Computed values

Within HSE06@PBE, a sheet of SnGePCl (Pmn21, No. 31) (1-layer slab) is found to have an EA of 4.3 eV.

A (11-20) slab of Al3P2As (P3m1, No. 156) (t_film = 5.9 Å) was studied in DFT-PBEsol, where its EA equals 5.2 eV.

Within DFT (LDA), a sheet of Sb2S2BrI (Pmn21) (2 layers) is found to have an EA of 4.3 eV.

Within DFT-PBEsol, the (010) surface of In4AlAs2Sb3 (Cm) (8.9 Å film) is found to have an EA of 3.9 eV.

Within DFT (LDA), a (11-20) slab of MgZnO2 (P3m1, No. 156) (t_film = 8.2 Å) is found to have an EA of 3.8 eV.

The (010) surface of Cd2ZnTe3 (Imm2) (6.7 Å film) was studied in RPBE, where its EA equals 3.4 eV.

Within DFT-r2SCAN, the (100) surface of Sc2O3 (C2/m) (5.6 Å film) is found to have an EA of 2.3 eV.

Within DFT-PBEsol, a (11-20) slab of lonsdaleite Ge (4.0 Å layer with hydrogen surface passivation) is found to have an EA of 2.7 eV.

The (110) surface of CsKSnCl6 (F-43m) (7.4 Å film) was studied in PBE0@PBE, where its EA equals 3.7 eV.

Within HSE06@PBE, a (010) slab of Ge2N2O (Cmc21, No. 36) (t_film = 11.6 Å) is found to have an EA of 4.4 eV.

The (001) surface of cubic CsO4Cl (F-43m) (4.0 Å film) was studied in DFT-PBE, where its EA equals 1.5 eV.

A (010) slab of marcasite-type FeSe2 (t_film = 11.6 Å) was studied in DFT-r2SCAN (remark: doubtful), where its EA equals 4.9 eV.